Computed values

We ran r2SCAN ΔSCF on r2SCAN+rVV10 geometries on an O atom (in CH3O; bonded to C, and to 2 Zn of the surface) of the adsorbed product of the step MeOH → OMe* + H* (MeOH dissociates at a bond to H) on adsorbate-free wurtzite-type ZnO(101̄0) (0.75 nm⁻² coverage) (remark: the product may have lower forms) and found that its E_B(O 1s) (adsorbate-free surface E_vac = 0, calibrated to one experimental line) is 536.03 eV, its O 1s CLS relative to the substrate component is 0.56 eV, its initial-state term of ΔE_B(O 1s) relative to the substrate line is -0.38 eV and its relaxation contribution to the O 1s chemical shift with respect to the substrate peak is 0.94 eV.

When NiCl2 adsorbed on Si-terminated NiSi2(111) precovered with 7.8 H per nm² (1.15 nm² cell) is calculated with rev-vdW-DF2 (remark: the layer rearranges into a higher form than its reference, and a lower one may exist; it may split as it lands), the Bader net charge Q_ads is -1.14 e, the adsorbate-induced work function change is 0.32 eV and the highest harmonic vibrational frequency of the adsorbate is 276 1/cm.

We ran HSE06 hybrid DFT on the point defect Wᵢ in ZB GaAs (charge +2, spin 1, about C3v symmetry, nucleus: W with 4 Ga at 2.56 to 2.69 Å and 6 As at 2.78 to 2.85 Å, part of the defect and with the most spin) (remark: transition-metal guests' couplings missed their lab check; much of the isotropic part may be the PAW potential's error; the PAW potential made test molecules' isotropic parts too large; the orbital term is left out, and may be large; the isotropic part lacks core polarization; in a test radical the isotropic part was over 25% off the all-electron value) and found that its ¹⁸³W hyperfine tensor principal value of smallest magnitude is -58.2 MHz, its ¹⁸³W A-tensor principal component with the second-largest absolute value is -58.2 MHz and its tungsten-183 hyperfine interaction tensor eigenvalue of greatest magnitude is -88.2 MHz.

We ran HSE06 hybrid DFT on an N dangling bond (two Si back-bonds) carrying added H in the interface region of Si₃N₄ on polar Al₀.₂₅Ga₀.₇₅N (5.3 Å into the a-Si₃N₄ layer from interface 1 with the (0001) metal face of Al₀.₂₅Ga₀.₇₅N) (remark: one site in one model; a lower structure may be missing; not checked against measurements) and found that its H binding energy E_b (free-atom reference, positive if bound, E_F at Al₀.₂₅Ga₀.₇₅N midgap) is 4.32 eV and its hydrogen binding energy referenced to the isolated atom in the n-type limit (Fermi energy at the CBM of Al₀.₂₅Ga₀.₇₅N, positive if favorable) is 2.81 eV.

When the (Hf(Al)–Hf(Al)) defect complex in alpha-Al₂O₃ (charge +1, spin 1/2, about D3 symmetry, nucleus: Hf with 6 O at 2.01 to 2.15 Å, part of the defect and with the most spin, mean of 2 alike) is calculated with PBEsol on HSE06 geometries (remark: hardly checked against measurements for such a metal; the orbital term is left out, and may be large; the isotropic part lacks core polarization), the A_iso(¹⁷⁷Hf) is 35.2 MHz and the ¹⁷⁷Hf anisotropic hyperfine parameter b (A∥ = a + 2b) is 7.39 MHz.

When H at an interstitial site in amorphous In-Ga-Zn oxide (In:Ga:Zn = 4:1:1 at. ratio) (174-atom cell, configuration 7, Fermi energy at the conduction band edge, ½H₂ reference) is calculated with DD-PBE0 (remark: a learned potential made the glass; the activation energy is too high, to judge by measurements; corrected for the glass's own relaxation), the ΔE_f(min) + ΔE_m(long-range) for charge state +1 is 0.00 eV.

When Si on La's site next to interstitial O in hexagonal La2O3 [P-3m1] (charge +2, spin 1/2, about Cs symmetry, nucleus: O with 4 La at 2.34 to 2.41 Å and 1 O at 2.58 Å, 2.58 Å from the atom with the most spin) is calculated with DD-PBE0 on HSE06 geometries, the ¹⁷O A_iso is -5.77 MHz, the A_dip(¹⁷O) (A∥ = A_iso + 2A_dip) is -5.82 MHz, the ¹⁷O NQCC is 0.21 MHz and the site spin magnetisation (Voronoi-cell integration) is 0.032 electrons.

We ran RPBE on rescaled r2SCAN geometries on a free-standing 1.2 nm thick (10-10) film of NbSi₂ [No. 180] (17-layer slab, Si-terminated on both sides, outermost Si–Si interlayer spacing 0.66 Å before relaxation, transport along [12̄10] at 300 K) (remark: not checked against measurements) and found that its ballistic conductance divided by width (G_b/W) is 3.53 G₀/nm, its ballistic conductance normalised to cross-sectional area is 0.226 ×10¹⁵ S/m², its specific ballistic conductance (G/A) divided by its bulk value is 0.638 and its conductivity ratio σ/σ_bulk assuming equal, constant relaxation times is 0.310.

We ran CCSD(T)//ωB97X-D3(BJ) on the gas-phase proton-transfer reaction WO(OH)₃F + H₂O → WO(OH)₄ + HF (remark: the same calculation in ωB97M-V missed its lab check on activation energies; the saddle lies below the separated products; its basis overbinds saddles with such heavy atoms, so the barrier is probably too low) and found that its enthalpy of activation at 298 K (singlet pathway, from separated reactants) is 8.9 kJ mol⁻¹.

When gaseous Al(O)Me (name: methyloxoaluminium) is calculated with G0W0@ωB97X-D3(BJ)//ωB97X-D3(BJ), the binding energy of the occupied level numbered 1 from the HOMO, degenerate sets counted once is 9.7 eV.

We ran ωB97X-D3(BJ) on an intermediate of the gas-phase ligand exchange Cu(P(CH3)3)Cp + AlCl3 → Cu(P(CH3)3)Cl + AlCpCl2 (in the singlet state, with the new bonds and those yet to be cleaved) and found that its aluminum–carbon distance for the bond that the reaction forms is 2.04 Å and its Al–C Mayer BO (bond made in the reaction) is 0.91.

We ran r2SCAN+rVV10 on a short-circuited metal-ferroelectric-metal capacitor with (001)-oriented Pca21 Hf₀.₅Zr₀.₅O₂ and RuAl(110) electrodes (8 cation planes thick, ordered alloy, CsCl-type RuAl strained to fit the film, abrupt single-domain model, polarization counted from cubic fluorite, with 1/2 H added for each outermost cation at its top interface, polarized away from the top interface, at the interface that the polarization points toward) (remark: not checked against measurements; the film reconstructed here) and found that its interplanar distance from the film's interfacial cation layer to the nearest electrode plane is 2.43 Å, its Δz_buckling (first electrode layer) is 0.49 Å, its Bader charge per unit area of the electrode half nearer the interface is 0.46 e/nm², its Bader atomic charge averaged over the film's outermost O atoms is -1.38 e and its maximum height of the film's O atoms above its outermost cation plane is 0.92 Å.